First-principles data

Compound; Symmetry; System; Method; Remark; Result
an extra Bi atom in amorphous Al2O3; -; charge 0, mean over cells' lowest sites; DFT-r2SCAN; a learned potential made the glass; "Bader charge of Bi 0.06 e; net spin moment 1 μB"
single Bi atom on free-standing ML 1H-WS2 with one empty S column; -; adsorbed state, relaxed; r2SCAN+rVV10; -; "Bader charge of Bi 0.28 e; Hirshfeld moment of Bi 0.32 μB; net spin moment 1 μB; shortest Bi-W distance 2.88 Å"
Bi dissolved interstitially in a-SiCN:H with 39% H; -; charge 0 e, most stable site in each amorphous cell, cell-averaged; DFT-r2SCAN; the glass is a bond-switching model; "Bader charge of Bi 0.35 e; net spin moment 1 μB"
Cu; Fm-3m; cleavage through a sheet of Bi on Cu sites in the (111) plane, 4.52 Bi per nm² or 1 per 4 primitive cells of the plane, neutral cell, cut between atomic planes 2.06 Å apart, with Bi in the crystal before cleaving; DFT-r2SCAN; the guests by themselves already part the crystal; "Bader charge of Bi 0.08 e; shortest Bi-Cu distance 2.768 Å; expansion normal to the sheet 1.40 Å"
one Bi atom on free-standing pristine monolayer 1H-MoS2; -; where it lands; r2SCAN+rVV10; -; "Bader charge of Bi 0.16 e; Hirshfeld moment of Bi 2.56 μB; net spin moment 3 μB; shortest Bi-S distance 3.47 Å"
InN; P63mc; Bi replacing N at the I_2 fault, (0001) plane,, q = 0; DFT-r2SCAN; -; "Bader charge of Bi (on the site nearest the fault plane) -0.69 e; distance from Bi to its nearest atom (on the site nearest the fault plane) 2.663 Å; Bader charge of Bi (far from the fault) -0.74 e; distance from Bi to its nearest atom (far from the fault) 2.666 Å; relaxation volume (far from the fault) 28.1 Å³"